DFT results

Q: What does HSE06 give for interstitial Cr in rutile MgF2 in P42/mnm (remark: this charge state isn't settled)?
A: The minimum Cr–F interatomic distance in charge state +3 is 1.87 Å, the minimum Cr–F interatomic distance in charge state +2 is 1.90 Å, the minimum Cr–F interatomic distance in charge state +1 is 1.96 Å, the minimum Cr–F interatomic distance in charge state 0 is 1.90 Å and the minimum Cr–F interatomic distance in charge state -1 is 2.11 Å.